## VWO₄ (#65), +0.5% biaxial strain in the (010) plane
MACE-MPA-0 (machine-learned potential) results
remark: doubtful: it relaxed to a cell whose proportions differ from the given one's by over 8%
energy relative to the unstrained cell: 0.792 meV/atom
mean in-plane stress, positive in tension: 2.164 GPa

## InGaO3 (R3c), +3% biaxial strain in the (0001) plane
MACE-MPA-0 (machine-learned potential) results
energy relative to the unstrained cell: 21.84 meV/atom
mean in-plane stress, positive in tension: 9.879 GPa